- Ta₅Mo (C2/m), lattice parameters set to V₅Mo values: GGA-PBEsol density of states within about 0.2 eV of the Fermi level 0.809 states/eV per atom
- W₃N₂ (R3̄m): HSE density of states within about 0.2 eV of the Fermi level 0.384 states/eV per atom
- Ti2NbN3 (Immm): MS-B86bl density of states within about 0.2 eV of the Fermi level 0.401 states/eV per atom
- CaLa₂Li₃ (P4/mmm): r2SCAN+SOC density of states within about 0.2 eV of the Fermi level 1.242 states/eV per atom
- Au₃CuAg₂ (C2/m): PBEsol+D3(BJ) density of states within about 0.2 eV of the Fermi level 0.267 states/eV per atom
- NbPd₂ (Immm), biaxial ε_∥ = -3%, (100) plane: GGA-PBEsol density of states within about 0.2 eV of the Fermi level 0.602 states/eV per atom, mean Fermi velocity 4.997 10⁵ m/s, energy relative to the unstrained cell 31.08 meV/atom, mean in-plane stress, positive in tension -10.39 GPa
- α-WP₂: r²SCAN density of states within about 0.2 eV of the Fermi level 0.268 states/eV per atom, shear modulus (Hill average) 126.4 GPa, Young's modulus (Hill average) 313.2 GPa, Poisson's ratio (Hill average) 0.239, longitudinal speed of sound in a polycrystal 6.311 km/s, transverse speed of sound in a polycrystal 3.697 km/s
- CaScS₂ (P4/mmm), lattice parameters set to CaYS₂ values: HSE density of states within about 0.2 eV of the Fermi level 0.343 states/eV per atom, mean Fermi velocity 6.596 10⁵ m/s